DFT results

Crystal  System  Theory  Ti-Cl distance (bond that the reaction breaks) [Å]  Ti-Cl Mayer bond order (bond that the reaction breaks)  H-O distance (bond that the reaction breaks) [Å]  H-O Mayer bond order (bond that the reaction breaks)  Ti-O distance (bond that the reaction forms) [Å]  Ti-O Mayer bond order (bond that the reaction forms)
reactant complex of the gas-phase protolysis TiCp(OH)2Cl + H2O → TiCp(OH)3 + HCl  spin singlet  ωB97X-D3(BJ)  2.27  0.98  0.97  0.97  3.28  0.10